[PBEsol] MgZn2STeSe in C2: longitudinal sound velocity vl (polycrystalline) = 4.375 km s⁻¹, shear sound speed (polycrystalline) = 2.223 km s⁻¹, Debye temperature ΘD from the average sound velocity = 256.3 K
[PBEsol] Cu2CdSiTe3S in Cm: longitudinal sound velocity vl (polycrystalline) = 4.060 km s⁻¹, shear sound speed (polycrystalline) = 2.065 km s⁻¹, Debye temperature ΘD from the average sound velocity = 236.1 K
[rigid-ion Morse (force field)] Ca4Sc6O13 in I-43m: longitudinal sound velocity vl (polycrystalline) = 6.128 km s⁻¹, shear sound speed (polycrystalline) = 2.487 km s⁻¹, Debye temperature ΘD from the average sound velocity = 314.5 K
[PBEsol] K2NaAu3C6 in C2/m: longitudinal sound velocity vl (polycrystalline) = 3.708 km s⁻¹, shear sound speed (polycrystalline) = 2.022 km s⁻¹, Debye temperature ΘD from the average sound velocity = 241.6 K